Compound & Case & Method & Shortest Cu–Cu bond length [Å] & Maximum Cu–Cu bond length [Å] & Bond length between surface Cu and adsorbate O [Å] \\
\hline
bare Cu(111) surface & surface Cu atom (bonded to 9 Cu, and to O of the adsorbate; 0.1 Å above the adsorbate-free surface's top heavy atom; one of 3 alike) beside adsorbed atomic O, surface coverage 1.14 nm⁻² & r2SCAN+rVV10 & 2.47 & 2.66 & 1.87 \\